In₂SbAlP₃As (space group Pm, monoclinic) | HLE17 | D(E) averaged from about 0.4 eV below to about 0.4 eV above EF: 0.071 states/eV per atom
Ni3ZnC (space group Pm-3m), +1.6% biaxial strain in the (001) plane | DFT-r2SCAN | computed band-gap energy: 0.00 eV
n = 2 Ruddlesden–Popper Sr₃Ti₂O₇, shear strain of +1.5% between the [100] and [001] directions | DFT-r2SCAN | ΔE vs. the undeformed cell: 0.753 meV/atom | τ: 1.245 GPa
LaScAsTe (space group R3m, rhombohedral) | DFT-r2SCAN | resistivity ρ at 300 K: 67.1 micro-ohm cm
ZrSe (space group P6₃/mmc, hexagonal) | PET-OMat-S (machine-learned potential) | V/N: 20.0 Å³/atom
Al₄NAs₂Sb (space group I-4, tetragonal) | DFT (LDA) | C44: 60.74 GPa | polycrystalline Poisson's ratio ν (Hill average): 0.274 | polycrystalline longitudinal sound velocity: 5.972 km s⁻¹ | vt (polycrystal): 3.334 km s⁻¹ | θD^el: 409.8 K
ScIn₄N₅ (space group I4/m, tetragonal) | TASK | mh* (harmonic average over directions): 0.540 m_0
Ni4Al3In5 (space group P-43m) | DFT-PBEsol (remark: doubtful) | D(E) averaged from about 0.4 eV below to about 0.4 eV above EF: 0.405 states/eV per atom
CoZnI₃Br (space group P1, triclinic) | r²SCAN+D3(BJ) (remark: doubtful) | mh* (harmonic average over directions): 2.999 m_0
RbHgInF6 (space group P312) | DFT-PBEsol (remark: without LO-TO splitting) | highest phonon wavenumber at q = 0 (without LO–TO splitting): 455 cm⁻¹
Lu₄S₂TeSeH₄ (space group C2/m, monoclinic) | PET-OMAD-S (machine-learned potential) (remark: without LO-TO splitting) | highest phonon wavenumber at q = 0 (without LO–TO splitting): 1169 cm⁻¹
beryllium sulfide (space group P4₂/mnm, tetragonal) | TM | V/N: 14.8 Å³/atom
TaNbMo (space group Imma, orthorhombic) | SevenNet-0 (machine-learned potential) | Hill-averaged shear modulus GH: 36.38 GPa | E_VRH: 102.8 GPa | polycrystalline Poisson's ratio ν (Hill average): 0.414 | polycrystalline longitudinal sound velocity: 4.690 km s⁻¹ | vt (polycrystal): 1.800 km s⁻¹ | θD^el: 230.9 K
BaSr₃O₈ (space group Immm, orthorhombic) | MACE-MPA-0+D3(BJ) (machine-learned potential) (remark: doubtful: the cell and its end members may not have kept one structure) | formation energy referenced to the I4/mmm phases of BaO₂ and SrO₂: 16.53 meV/atom
Lu₃C₂ (space group P-3m1, trigonal) | DFT (LDA) | E_f: -0.38 eV/atom
Fe₂Ga₂Ge (space group P-3m1, trigonal) | SevenNet-0 (machine-learned potential) (remark: not the ground state) | lowest zone-center optical phonon frequency (negative if imaginary): 76.29 cm⁻¹